DFT results

With r²SCAN + Landauer transport, we obtain for interstitial O solute at the asymmetric 53° boundary with planes (12 -10 -2 3) and (-4 -6 10 13) in hcp Ru (site at rank 153 of 161 in descending stability according to a machine-learned interatomic potential, solute atoms per area 0.77 nm⁻²) (remark: this method missed its lab check on pure metals' clean boundaries) a change in specific resistance relative to the clean grain boundary of 0.054 fΩ m², an area-normalized resistance of 0.841 fΩ m², a R̄ (incident from the (12 -10 -2 3) grain) of 53.7 %, a R̄ (incident from the (-4 -6 10 13) grain) of 60.6 % and a G/A (Landauer) of 0.6794 ×10¹⁵ S/m².
With BEEF-vdW on rescaled rev-vdW-DF2 geometries, we obtain for a layer of atomic N on the Al-terminated RuAl(100) surface (5.6 at./nm² of N) (remark: the same calculation in rev-vdW-DF2 missed its lab check on pure metals) a mean adsorption energy per N atom (N taken from gaseous NH3 minus 3/2 H2, negative if exothermic) of 0.30 eV.
Calculations on the reaction Ru(EtCp)2 → C14H17Ru* + H* (by C-H scission; Ru(EtCp)2 = bis(ethylcyclopentadienyl)ruthenium) at a full inhibitor layer of butylamine (bound by BuNH2 → C4H10N* + ½ H2; 6.1 per nm²) on clean Cu(111) surface (in-plane cell area 1.48 nm², pressure of the gas 10 Pa) with transition-state theory on optB88-vdW//r²SCAN+rVV10 (remark: not checked against measurements; a surface atom is drawn up, over an unknown barrier; an inhibitor lifts off the surface, over an unknown barrier; from a constrained structure, not a true saddle; includes a rearrangement of the surface; with estimated vibrations) yield an Arrhenius activation energy at 250 °C, relative to the adsorbed state of 2.69 eV, a log10(k/s⁻¹) from the adsorbed state at 250 °C of -12.0 and a decadic logarithm of the reaction probability per incident molecule at 250 °C of -26.1.
Calculations on the reaction Al(C2H5)(EtCp)* → Al(EtCp)* + C2H5* on Al/Co-terminated CoAl(110) with harmonic transition-state theory on r²SCAN+rVV10//rev-vdW-DF2 (remark: the same calculation in rev-vdW-DF2 missed its lab check on barriers; the slab's lower magnetic state isn't used) yield a log10(k_rev/s⁻¹) at 300 °C, per site at unit coverages of 2.5.
Calculations on the initial uptake of tricarbonyl(1,3-cyclohexadiene)ruthenium after the inhibitor bis(dimethylamino)dimethylsilane (100 Pa; a layer with a one-molecule gap in each cell wherever it stays, which leaves SiOCH with none) on pristine Ru(0001) against a methylated amorphous SiO2 model of SiOCH bearing 2.8 Si-CH3 and 1.4 OH groups per nm² (10 Pa precursor partial pressure) with transition-state theory on optB88-vdW//r²SCAN+rVV10 (no better than guessing on published processes) (remark: r2SCAN+rVV10 missed its lab check on sticking probabilities; first steps on ideal surfaces, not a film's selectivity; one patch of a glass that a learned potential made; the limits are for a further step that takes 1 s or no time; the slab may have a lower form; this approach missed its lab check on selectivity; uptake on Ru(0001) may be too high) yield a lower limit of log_10[R_uptake(Ru(0001))/R_uptake(SiOCH)] at 150 °C of 11.7, a lower limit of log_10[R_uptake(Ru(0001))/R_uptake(SiOCH)] at 250 °C of 10.7, a lower limit of log_10[R_uptake(Ru(0001))/R_uptake(SiOCH)] at 350 °C of 10.0, an upper end of the range of log10(rate on Ru(0001) / rate on SiOCH) for uptake at 150 °C of 13.3, an upper end of the range of log10(rate on Ru(0001) / rate on SiOCH) for uptake at 250 °C of 12.6 and an upper end of the range of log10(rate on Ru(0001) / rate on SiOCH) for uptake at 350 °C of 11.4.
With rev-vdW-DF2, we obtain for CNH2(ads) on RhAl(110) with Al/Rh termination (remark: this method missed its lab check) a formation energy taking CH4(g), NH3(g) and H2(g) as reference states of 1.45 eV.
With DD-PBE0 on HSE06 geometries, we obtain for the zinc–arsenic complex (Zn_Si–As_Si) in diamond cubic Si (charge +1, spin 1, about C3v symmetry, nucleus: Si with 4 Si at 2.35 to 2.36 Å, 5.95 Å from the atom with the most spin, mean of 3 alike) (remark: the ground state is unsure; probably depends on the cell's size; the isotropic part lacks core polarization) a Fermi-contact hyperfine coupling a for silicon-29 of -2.61 MHz and an axial spin-dipolar term b of the ²⁹Si A-tensor (A∥ = a_iso + 2b) of -1.67 MHz.
Calculations on the gas-phase dissociative ionization e⁻ + MoO2Cl(OtBu) → MoOCl(OtBu)⁺ + O + 2 e⁻ with PBE0-D3(BJ)//ωB97X-D3(BJ) (remark: not checked against measurements) yield a minimum energy thermochemically required for the reaction at 0 K of 14.01 eV.
With rev-vdW-DF2, we obtain for the reaction Ti(N(CH3)2)2Cl2(g) + 3 SiH2Cl2(g) → TiSi2(s) + 2 CH3NCH2(g) + SiCl2(g) + H2(g) + 6 HCl(g) (remark: this method missed its lab check, putting depositions too far uphill) a reaction energy from total electronic energies of 8.67 eV, a ΔG at 200 °C with each gas at 1 bar of 4.44 eV, a ΔG at 300 °C with each gas at 1 bar of 3.67 eV and a ΔG at 400 °C with each gas at 1 bar of 2.89 eV.
With PBE0-D3(BJ)//ωB97X-D3(BJ), we obtain for the gas-phase abstraction Al(CH3CH(CH3)O)(CH3)2 + CH3 → Al(CH3CH(CH3)O)(CH2)(CH3) + CH4 a molar reaction enthalpy ΔrH at T = 298 K of -23.6 kJ/mol.
Calculations on the aqueous equilibrium [CdCl(H2O)5]⁺ ⇌ [CdCl(OH)(H2O)4] + H⁺ with PBE0-D3(BJ)/SMD//B3LYP-D4 with 12 explicit outer waters (remark: the same calculation in ωB97M-V/SMD missed its lab check; the method's mean absolute error on like measurements is 2.2 log units) yield an acidity constant pK_a at 25 °C of 10.6.
Calculations on dissociation of adsorbed cyclo[CH2CH2CH2CHCH] into cyclo[CH2CH2CHCHCH]* and H* on Ni/Si-terminated NiSi(111) with harmonic transition-state theory on rev-vdW-DF2 (remark: this method missed its lab check on barriers) yield a log10 of the forward rate coefficient in s⁻¹ at 200 °C of 2.7, a log10 of the forward rate coefficient in s⁻¹ at 300 °C of 4.6, a log10 of the forward rate coefficient in s⁻¹ at 400 °C of 6.0, a log10(k_rev/s⁻¹) at 300 °C, per site at unit coverages of -1.2 and a log10 of the reaction probability per incident gas molecule at 300 °C of 0.0.